Calculated properties

1. amorphous phase of InGaZnO4 (270 K/ps quench), O atom (bonded to 1 In, 2 Ga and 1 Zn; to 2 Ga and 1 Zn without the defect; 3.36 Å from the defect) at an O vacancy holding two H (charge 0; as two H on metals; the missing O was bonded to 2 In and 2 Zn; nearest metals Zn at 1.8 Å, Zn at 2.0 Å, In at 2.2 Å, Ga at 3.4 Å and Ga at 3.5 Å): LAK on r2SCAN geometries (remark: such values missed their lab check; a learned potential made the glass; includes a lasting rearrangement of the glass) quadrupole coupling C_Q of ¹⁷O 3.10 MHz
2. the aqueous oxidation of the Ga-N bond of Ga(OH)2(H2O)-NH2 (a cluster model of GaN) by H2O2, 3 further explicit waters, etchant at 1 mol/L, multistep oxidation: PBE0-D3(BJ)/SMD//B3LYP-D4 (remark: this method missed its lab check; the change with temperature is unreliable; the metal has fewer neighbors than in many solids, so may react far more easily than its film; the metal may hold too few waters; ωB97M-V's barriers on metals are below measured ones) log10 of the Eyring rate per bond in s⁻¹ (80 °C, 1 mol/L of etchant) -10.7
3. non-crystalline In-Ga oxide of metal composition In:Ga = 3:1, H atom (of a hydroxyl; nearest O at 0.984 and 1.92 Å; its O has In at 2.12 Å (which has 5 O), In at 2.23 Å (6 O), In at 2.25 Å (6 O)) at interstitial H (charge -1; as a hydroxyl; nearest metals In at 2.6 Å, In at 2.6 Å, In at 2.6 Å, In at 2.8 Å and In at 3.1 Å): r²SCAN (remark: such values missed their lab check, which had only other elements; a learned potential made the glass; it may ionize in a larger cell; metals trap two of the electrons, and in HSE06 such forms are almost never as stable as charge +1; includes a lasting rearrangement of the glass) quadrupole coupling C_Q of ²H 0.236 MHz, field-gradient asymmetry η 0.02
4. tungsten carbide (WC) (P-6m2), unsupported 4.97-nm-thick nanosheet with (0001) faces, made, 35 atomic layers, both faces W-terminated: PBEsol on rescaled r2SCAN geometries (remark: this method missed its lab check on elements' work functions) work function 5.03 eV
5. amorphous In-Ga-Zn-O (In:Ga:Zn = 1:1:2), O atom (neighbours Zn at 2.01 Å (which has 4 O), Zn at 2.07 Å (4 O), In at 2.10 Å (4 O), In at 2.11 Å (5 O); 3.06 Å from the defect) at an O vacancy (charge +1; the missing O was bonded to 1 In and 3 Zn; nearest metals Zn at 1.9 Å, In at 1.9 Å, Zn at 2.3 Å, Zn at 2.5 Å and Zn at 3.5 Å): LAK on r2SCAN geometries (remark: a learned potential made the glass; this form is never the stable one in HSE06) net s spin on the atom (in its PAW sphere) 0.006 electrons, net p spin on the atom (in its PAW sphere) 0.075 electrons
6. product complex (PC) for the ligand exchange ZrF4(g) + Al(CH3)2Cl(g) → ZrClF3(g) + Al(CH3)2F(g), singlet: ωB97X-D3(BJ) entropy at 298 K and 1 bar relative to the separated reactants -161.1 J/(mol K), F-Al distance (additional bond between the two reactants) 1.84 Å, F-Al Mayer bond order (additional bond between the two reactants) 0.54, total Hirshfeld charge on the first reactant's atoms -0.03 e
7. Ir adatom on a free-standing 1T-PtSe2 monolayer containing a single top-layer Se vacancy, where it lands from above, in a periodic sheet of 47 atoms: r2SCAN+rVV10 highest filled level relative to the vacuum (on the atom's side) -5.68 eV, lowest empty level relative to the vacuum (on the atom's side) -4.79 eV
8. gaseous RhCl4, name: rhodium tetrachloride: binary-encounter-Bethe (BEB) theory on Hartree-Fock orbitals with an ωB97M-V threshold (remark: not checked against measurements; its ionization threshold is unsure; Hartree-Fock's electronic state may differ from DFT's) total electron-impact ionization cross section at 100 eV 15.1 Å², total electron-impact ionization cross section at 200 eV 12.1 Å², total electron-impact ionization cross section at 500 eV 7.17 Å², total electron-impact ionization cross section at 1000 eV 4.36 Å²
9. Mn at the Σ7 (21-30) symmetric tilt boundary about [0001] in hcp Ru, substituting for Ru, 3.28 solute atoms per nm²: r2SCAN + Landauer transport (remark: this method missed its lab check on pure metals' clean boundaries; what a magnetic solute adds depends strongly on the functional; may not be converged) specific resistance added to the clean boundary's 0.177 fΩ m², specific resistance 0.753 fΩ m², mean electron reflection probability 52.5 %, Landauer conductance per area 0.6966 ×10¹⁵ S/m²
10. amorphous In-Ga-Zn-O (In:Ga:Zn = 4:2:3), O atom (neighbours Zn at 1.89 Å (which has 4 O), Zn at 1.96 Å (4 O), In at 2.19 Å (6 O), In at 2.39 Å (6 O); 2.31 Å from the defect) with the most spin in its sphere at interstitial H (charge 0; as H on metal; nearest metals Zn at 1.8 Å, In at 2.0 Å, Zn at 3.1 Å, In at 3.1 Å and Zn at 3.1 Å): LAK on r2SCAN geometries (remark: a learned potential made the glass; the structure isn't a minimum in HSE06; this form is never the stable one in HSE06) isotropic ¹⁷O hyperfine coupling -44.0 MHz, principal ¹⁷O hyperfine value (smallest in size) -5.0 MHz, principal ¹⁷O hyperfine value (middle in size) -5.0 MHz, principal ¹⁷O hyperfine value (largest in size) -121 MHz
11. CrB-type scandium monosilicide: r2SCAN + Boltzmann transport (remark: this method missed its lab check) electron mean free path at 295 K, as ρλ over the phonon-limited resistivity (along a) 8.88 nm, electron mean free path at 295 K, as ρλ over the phonon-limited resistivity (along b) 10.1 nm, electron mean free path at 295 K, as ρλ over the phonon-limited resistivity (along c) 8.01 nm, current-weighted electron mean free path at 295 K (along a) 9.15 nm, current-weighted electron mean free path at 295 K (along b) 10.4 nm, current-weighted electron mean free path at 295 K (along c) 8.62 nm
12. adsorbed layer of Mo atoms on Si-terminated tetragonal MoSi2(112), 1.24 nm² cell: r2SCAN+rVV10//rev-vdW-DF2 (remark: not checked against measurements; the surface itself rearranges; at best metastable in rev-vdW-DF2; lies above a mixture of thinner and denser layers in rev-vdW-DF2) mean formation energy per adsorbate (9.7 per nm², against Mo(s)) 0.64 eV
13. CH3OH adsorbed on Mo/N-terminated β-Mo2N(001): optB88-vdW//rev-vdW-DF2 (remark: the same calculation in rev-vdW-DF2 missed its lab check on binding energies) harmonic free energy of adsorption at 10 Pa (200 °C) 0.17 eV, harmonic free energy of adsorption at 10 Pa (300 °C) 0.41 eV, harmonic free energy of adsorption at 10 Pa (400 °C) 0.64 eV
14. the gas-phase reaction Mo(NtBu)2(NMe2)2 + H2 → Mo(NtBu)2H(NMe2) + HNMe2: ωB97M-V//PBE0-D3(BJ) (remark: not checked against measurements) reaction enthalpy at 298 K 38.8 kJ/mol, Gibbs energy of reaction at 298 K and 1 bar 22 kJ/mol, Gibbs energy of reaction at 500 K and 1 bar 10 kJ/mol, Gibbs energy of reaction at 700 K and 1 bar -2 kJ/mol
15. one Pt adatom at the triangular-microfaceted B step of the Cu(111) surface: PBEsol (remark: the same calculation in r2SCAN+rVV10 missed its lab check on metal adatoms; the adatom is metastable, as it's lower once it enters or rearranges the surface) adsorption energy at the step's foot, from the free atom (negative if bound) -6.057 eV
16. wurtzite-phase Al0.86Sc0.14N(0001) layer between two copper (111) contacts held at the same potential, 8 cation planes thick, ordered alloy with zigzag chains of the rarer cation, fcc Cu strained to fit the film, abrupt single-domain model: LDA on r2SCAN+rVV10 geometries (remark: the same calculation in HSE06 missed its lab check) electron barrier (interface that the polarization points away from) 1.71 eV, electron barrier (interface that the polarization points toward) 1.57 eV, hole barrier (interface that the polarization points away from) 1.58 eV, hole barrier (interface that the polarization points toward) 1.72 eV
17. amorphous HfO2 with 6.7 OH/nm², reaction BuSH → SBu* + H* (by S-H scission; BuSH = butanethiol), 1.19 nm² cell: rev-vdW-DF2//r2SCAN+rVV10 (remark: r2SCAN+rVV10 missed its lab check on barriers; one patch of a glass that a learned potential made) activation barrier (from the adsorbed state) 0.30 eV, transition-state energy (relative to the separated reactants) -0.65 eV
18. bare Mo(110), O atom (in CO; bonded to C, and to 2 Mo of the surface) of the adsorbed product of the step CoCp(CO)2 → Co(C5H5)(CO)* + CO*, coverage 0.89 per nm²: r2SCAN on r2SCAN+rVV10 geometries (remark: the product may have lower forms) Bader charge of O (ground state) -1.20 e, Bader charge of O (with the core hole, counting its charge) -0.79 e, adsorbate's gain of Bader electrons with the core hole (which overstates the charge transfer) 0.87
19. H/Si(111) (1 ML, on-top sites), ordered monolayer of the alkyne C10H18 (Si-H* + R-C≡CH → Si-CH=CHR*, R = octyl), 3.13 molecules per nm², 2 per cell: rev-vdW-DF2 (remark: this kind of calculation missed its lab check; such changes were mostly too negative) change in work function on coating (the step in the vacuum level, with no band bending) -0.91 eV
20. TiN (100), bare, reaction MoO2Cl2 → MoO2Cl* + Cl* at a full inhibitor layer of HCOOH (bound by HCOOH → CHO2* + ½ H2; 5.6 per nm²), less one molecule per cell,, 1.78 nm² cell: rev-vdW-DF2//r2SCAN+rVV10 (remark: not checked against measurements; from a constrained structure, not a true saddle) transition-state energy (relative to the separated reactants) -1.66 eV, activation barrier (from the adsorbed state) -0.07 eV, shift of the transition-state energy by the inhibitor (inhibited less uninhibited surface, each at its best site) 1.59 eV
21. zinc-blende Si0.5Ge0.5, interstitial O atom neighboring a P-on-Ge substitution (O_i–P_Ge), an ordered alloy, charge +1: r²SCAN (remark: such values missed their lab check; one k-point can split like atoms by about 0.3 eV; the frozen core may make Si's shifts 10 to 20% too large) initial-state Si 2p binding-energy shift from the perfect crystal (one atom 1.4 Å from the defect's centre) 0.81 eV, initial-state Si 2p binding-energy shift from the perfect crystal (mean over 2 atoms 2.7 Å from the defect's centre) 0.79 eV, initial-state Si 2p binding-energy shift from the perfect crystal (one atom 3.5 Å from the defect's centre) 0.61 eV, initial-state Si 2p binding-energy shift from the perfect crystal (mean over 2 atoms 3.9 Å from the defect's centre) 0.08 eV, initial-state Si 2p binding-energy shift from the perfect crystal (one atom 4.9 Å from the defect's centre) 0.14 eV
22. oxygen vacancy (V_O) in amorphous indium gallium oxide with In:Ga = 2:1, 180-atom sample no. 5, Fermi level at the conduction band minimum, against ½O2: HISS (remark: a learned potential made the glass; not checked against measurements) formation energy at the most stable site (charge 0) 2.47 eV
23. elementary step RhH(PF3)* → Rh(PF3)* + H* at the Al/Rh-terminated (110) surface of RhAl: harmonic transition-state theory on RPBE//rev-vdW-DF2 log10 of the forward rate constant in s⁻¹ (200 °C) 11.0, log10 of the forward rate constant in s⁻¹ (300 °C) 11.4, log10 of the forward rate constant in s⁻¹ (400 °C) 11.7, log10 of the backward rate constant in s⁻¹ (300 °C, per site at unit coverages) 12.8
24. N-doped 4H-SiC (P6₃mc, 1.3×10²¹ cm⁻³, 2.78% of Si sites substituted), periodic array of neutral dopants, site beside 4 C (quasi-cubic), at the undoped r2SCAN lattice, site symmetry m, no spin-orbit coupling: TASK on r2SCAN geometries (remark: not checked against measurements; another form is close in energy, and other methods may prefer it; the conduction band edge is ill-defined) shift on doping of the lowest level into which the conduction band edge splits (minority spin) -0.571 eV, spectral weight of the lowest level into which the conduction band edge splits (minority spin) 20 %, shift on doping of the second-lowest level into which the conduction band edge splits (minority spin) -0.014 eV, spectral weight of the second-lowest level into which the conduction band edge splits (minority spin) 14 %, shift on doping of the third-lowest level into which the conduction band edge splits (minority spin) 0.205 eV, spectral weight of the third-lowest level into which the conduction band edge splits (minority spin) 64 %